Simulation summary

MoCu4 (I4/m, no. 87) by MACE-MPA-0 (machine-learned potential) -> E_f 0.29 eV/atom